First-principles data

F_1 on clean GaAs(110) by HSE06//r2SCAN+rVV10 (remark: the same calculation in r2SCAN+rVV10 missed its lab check on barriers) => second-lowest directional hopping barrier for surface diffusion 1.574 eV